DFT results

At the LDA level, a substitutional carbon impurity at the nitrogen site in SnLa<sub>2</sub>CaN (P2/m) (1 in every 6 substituted) shows a near-Fermi-level density of states (DOS, window half-width ≈ 0.4 eV) of 0.455 states/eV per atom. According to PBEsol, a neutral magnesium vacancy in ordered Mg<sub>0.25</sub>Cd<sub>0.25</sub>Zn<sub>0.5</sub>O (Pmm2) (32-atom supercell) has a total spin magnetic moment of the cell of 2 Bohr magnetons and a largest atomic spin magnetic moment of 0.296 Bohr magnetons. According to r2SCAN+rVV10, ordered TiNiGe<sub>0.75</sub>Si<sub>0.25</sub> (Pm) has a near-Fermi-level density of states (DOS, window half-width ≈ 0.4 eV) of 0.479 states/eV per atom. At the WC level, a (0001)-oriented surface of GaCo<sub>2</sub>Ge<sub>2</sub> (P-3m1) (film 4.7 angstroms in thickness) (remark: doubtful: it includes the strain energy of another functional's geometry) shows a surface energy per unit area of 1.14 J/m^2.